First-principles data

According to r2SCAN+rVV10+SOC, the point defect Hf_Zr in Zr₂Ni₂GeSb (No. 43) (1 in 8) (remark: doubtful: it includes the strain energy of another functional's geometry) has a substitution energy of 0.26 eV.

According to HSE06, a MgCu₂Se₂(101̄1) slab (No. 166) (10.0 Å film) has a computed smallest direct gap of 1.572 eV.

At the PBEsol level, the point defect Au_Rh in VRh₂Ga (No. 123) (1 in 16) shows a substitution energy of 0.97 eV.

At the r2SCAN level, the point defect Al_Pt in RhPtSi (No. 216) (1 in 8) shows a substitution energy of 0.63 eV.

At the MACE-MPA-0 (machine-learned potential) level, a neutral Si-on-Co antisite in Hf2ZrCo4Si4 (Immm) (33-atom cell, from the pure elements) shows a formation energy of 0.78 eV.

At the PBEsol level, the point defect Mn_Cu in CaNi₃CuB (No. 191) (1 in 6) shows a density of states within about 0.4 eV of the Fermi level of 0.397 states/eV per atom, a spin polarisation near the Fermi level of -4.21 %, a net spin moment of the cell of 4.072 μB and a largest spin moment on one atom of 3.538 μB.

According to HSE06, a CoMnS₃(100) slab (No. 11) (11.3 Å film) has a computed band gap of 0.00 eV.

At the HSE03 level, Yb₂GdIn₃ (No. 164) shows a net magnetic moment of 1.21 μB/atom.

According to HSE06, a (110) thin film of Sr₂Sn₂Bi (about 9 Å thick (on the ordered crystal's own axes), with In for the outermost Sn) has a work function of 3.07 eV.

According to vdW-DF3-opt2, Sn substituting for V in CV2 (P-3m1) (16.7% Sn) (remark: doubtful: the average over energy may be far from the value at the Fermi level itself, and can even change the other way) has a density of states within about 0.4 eV of the Fermi level of 0.586 states/eV per atom.

At the r2SCAN level, the neutral point defect V_Zn (site 5 of 5) in BeCd₂Zn₅Te₈ (No. 160) (48-atom cell) shows a mean outward shift of the defect site's first shell of neighbours of -0.129 Å and a largest shift of a host atom of 0.142 Å.

At the HSE06 level, a NiCuTe(110) slab (No. 216) (6.1 Å film) (remark: doubtful: it includes the strain energy of another functional's geometry) shows a surface energy of 0.82 J/m2.

At the optB88-vdW level, a (100) thin film of AuCu₂In₄ (about 11 Å thick (on the ordered crystal's own axes)) shows a computed band gap of 0.00 eV.

At the r2SCAN level, Si5Ge2CSn2 (Cm) shows a density of 4.297 g/cm³, a mean distance to the nearest neighbour of 2.242 Å, a lattice constant a of 12.73 Å, a lattice constant b of 3.898 Å, a lattice constant c of 9.493 Å and a β of the conventional cell of 118.6 °.

According to PBEsol+DMFT, HfTiZr₂Co₂Si₄ (No. 21) has a largest lasting moment of a d shell in the paramagnet of 0.488 μB, a largest instantaneous moment of a d shell of 1.648 μB and a mass enhancement of the quasiparticles of 1.402.

At the OFR2 level, the point defect In_Zn (next to 4 Ag, 2 Al and 6 Zn) in Ag₂Zn₅Al (No. 139) (1 in 20) (remark: doubtful: it includes the strain energy of another functional's geometry) shows a substitution energy of 0.45 eV.

According to BEEF-vdW, the neutral point defect V_Te (site 3 of 4) in NbW₃Se₄Te₄ (No. 156) (36-atom cell) has a density of states within about 0.4 eV of the Fermi level of 0.203 states/eV per atom.

At the LAK level, hcp aluminum (No. 194) shows a density of states within about 0.4 eV of the Fermi level of 0.380 states/eV per atom.

At the r2SCAN level, CaLaIr (Pnma) shows a density of states within about 0.4 eV of the Fermi level of 0.577 states/eV per atom.

At the OFR2 level, a neutral Pd vacancy (next to 6 Nb and 6 Pd) in Nb4Pd5 (I4/mmm) (27-atom cell, Nb-rich) (remark: doubtful: it includes the strain energy of another functional's geometry) shows a formation energy of 1.63 eV.

According to r2SCAN, the (11-20) surface of CsTlO2 (R-3m) (7.1 Å film) has an electron affinity of 2.36 eV.

At the AM05 level, the point defect Hg_Ga in TlSe-type InGaSe₂ (1 in 8) (remark: doubtful: it includes the strain energy of another functional's geometry) shows a substitution energy of 1.05 eV.

According to SOGGA, an atomically thin sheet of HMnCl₃ (No. 2) (2 layers) (remark: not the ground state) has a computed band gap of 1.69 eV.

According to r2SCAN, BaTeSe₂ (No. 99) has a lattice constant a of 5.421 Å and a lattice constant c of 4.338 Å.

According to HSE06, TiPdGe (No. 189) (remark: doubtful: the average over energy may be far from the value at the Fermi level itself, and can even change the other way) has a density of states within about 0.4 eV of the Fermi level of 0.346 states/eV per atom.

According to r2SCAN, the point defect Sb_Mo in CaMoO₃ (No. 62) (1 in 8) has a density of states within about 0.4 eV of the Fermi level of 0.431 states/eV per atom.

At the PBEsol level, InCrO₂ (No. 166) shows a volume of 12.6 Å³/atom.

At the r2SCAN level, a neutral Ti vacancy (8-fold site) in Ti5Te8 (C2/m) (26-atom cell) shows a density of states within about 0.4 eV of the Fermi level of 0.661 states/eV per atom.

According to MEAM (force field), Fe₄Pd₅ (No. 139) (remark: without LO-TO splitting) has a highest zone-center phonon frequency of 193 cm-1.

At the r2SCAN level, Ga₂AlSb₃ (No. 25) shows a lattice constant a of 4.350 Å, a lattice constant b of 13.06 Å and a lattice constant c of 6.135 Å.

According to HSE06, the point defect Cl_Se in Pb₅SnS₅Se (No. 156) (1 in 4) has a computed widest gap near the Fermi level of 0.521 eV and a computed gap between filled and empty levels of 0.000 eV.

At the HSE06 level, a Cs₂PbCl₂At₂(100) slab (No. 139) (8.5 Å film) shows an electron affinity of 2.48 eV.